DFT results

formula; system; theory; result
second intermediate in the aqueous cleavage of the Si-O bond of Si(OH)3-OGe(OH)3 (a cluster model of SiGe's oxide) by HF2⁻ with NH4⁺; "3 further explicit waters, etchant at 1 mol/L, its parts already together, associative path; at this point: adduct"; ωB97M-V/SMD//B3LYP-D4; "Si-O Wiberg bond order (bond to the leaving group) 0.39; intrinsic atomic orbital charge on the central Si 1.93 e; intrinsic atomic orbital charge on the leaving O -0.83 e; Si-F Wiberg bond order (new bond) 0.52"
second transition state in the aqueous cleavage of the Si-O bond of Si(OH)3-OH by water; "6 further explicit waters, in pure water, associative path; at this point: 2 H transfers"; ωB97M-V/SMD//B3LYP-D4; "Si-O Wiberg bond order (bond to the leaving group) 0.54; intrinsic atomic orbital charge on the central Si 1.87 e; intrinsic atomic orbital charge on the leaving O -0.89 e"